Calculated properties

| crystal | system | functional | ΔE_mix vs. isostructural 2D W₂MoS₃Se₃ and 2D W₂MoTe₃Se₃ [meV/atom] |
|---|---|---|---|
| MoW₂TeS₂Se₃ | two-dimensional structure | r2SCAN | 9.067 |